Simulation summary

amorphous InGaZnO4 with a low mass density of 4.75 g cm⁻³, Ga atom (bonded to 4 O at 1.78 to 1.89 Å), quenched structure 6, no defects by r2SCAN with semicore states (remark: such values missed their lab check; a learned potential made the glass) => NQCC C_Q for Ga-71 -20.5 MHz
HNMe2 adsorbed on amorphous SiO2 with 4.1 OH per nm², coverage 0.69 per nm², intact by rev-vdW-DF2//r2SCAN+rVV10 (remark: the same calculation in r2SCAN+rVV10 missed its lab check; one small patch, and a learned potential made the glass; the surface is metastable, as it has a lower form; at best metastable, as a reacted form is lower in r2SCAN+rVV10) => E_slab+ads − E_slab − E_ads,free -0.96 eV